First-principles data

Mn monomer at an A step (square microfacet) on Ru(0001) | transition-state theory on RPBE with PBEsol's prefactor (remark: the same calculation in r2SCAN+rVV10 missed its lab check on barriers) | rate per path of hopping on the terrace (25 °C): 1.1e+10 s⁻¹ | rate per path of hopping on the terrace (100 °C): 3.3e+10 s⁻¹ | rate per path of hopping on the terrace (250 °C): 1.1e+11 s⁻¹
single Mn adatom at a triangular-microfacet step edge (B step) on the (0001) face of Hf | transition-state theory on RPBE with PBEsol's prefactor (remark: the same calculation in r2SCAN+rVV10 missed its lab check on barriers; functionals disagree on its spin; only a scale, as the barrier is under 3 kT) | rate per path of hopping on the terrace (100 °C): 9.8e+10 s⁻¹ | rate per path of hopping on the terrace (250 °C): 2.2e+11 s⁻¹ | rate per path of hopping on the terrace (400 °C): 3.5e+11 s⁻¹
single Fe adatom at a triangular-microfacet step edge (B step) on the (0001) face of Ti | transition-state theory on PBEsol (remark: the same calculation in r2SCAN+rVV10 missed its lab check on barriers; the adatom is metastable, as it's lower once it enters or rearranges the surface; functionals disagree on its spin) | rate per path of hopping on the terrace (25 °C): 1.7e+08 s⁻¹ | rate per path of hopping on the terrace (100 °C): 1.2e+09 s⁻¹ | rate per path of hopping on the terrace (250 °C): 1.1e+10 s⁻¹ | rate per path of hopping on the terrace (400 °C): 3.7e+10 s⁻¹
single Pt adatom at a triangular-microfacet step edge (B step) on the (0001) face of Co | transition-state theory on RPBE (remark: the same calculation in r2SCAN+rVV10 missed its lab check on barriers; the adatom is metastable, as it's lower once it enters or rearranges the surface) | rate per path of hopping on the terrace (25 °C): 1.6e+10 s⁻¹ | rate per path of hopping on the terrace (100 °C): 4e+10 s⁻¹
isolated rhenium adatom at a B step on Re(0001) | transition-state theory on PBEsol with r²SCAN+rVV10's prefactor (remark: the same calculation in r2SCAN+rVV10 missed its lab check on barriers) | rate per path of hopping on the terrace (25 °C): 2900 s⁻¹ | rate per path of hopping on the terrace (100 °C): 180000 s⁻¹ | rate per path of hopping on the terrace (250 °C): 2e+07 s⁻¹ | rate per path of hopping on the terrace (400 °C): 2.7e+08 s⁻¹
Bi monomer at an A step (square microfacet) on Os(0001) | transition-state theory on PBEsol with r²SCAN+rVV10's prefactor (remark: the same calculation in r2SCAN+rVV10 missed its lab check on barriers; only a scale, as the barrier is under 3 kT) | rate per path of hopping on the terrace (400 °C): 7.7e+10 s⁻¹
one adsorbed Ir atom at a B-type step (triangular microfacet) of Ir(111) with an alternating Ir–Ta step edge | transition-state theory on RPBE with r²SCAN+rVV10's prefactor (remark: the same calculation in r2SCAN+rVV10 missed its lab check on barriers; the added element's arrangement is assumed) | rate per path of hopping on the terrace (25 °C): 51000 s⁻¹ | rate per path of hopping on the terrace (100 °C): 1.8e+06 s⁻¹
a single Zr adatom at a close-packed step of W(110) | transition-state theory on PBEsol with r²SCAN+rVV10's prefactor (remark: the same calculation in r2SCAN+rVV10 missed its lab check on barriers) | rate per path of hopping on the terrace (25 °C): 27000 s⁻¹ | rate per path of hopping on the terrace (100 °C): 1e+06 s⁻¹ | rate per path of hopping on the terrace (250 °C): 6.4e+07 s⁻¹ | rate per path of hopping on the terrace (400 °C): 6.4e+08 s⁻¹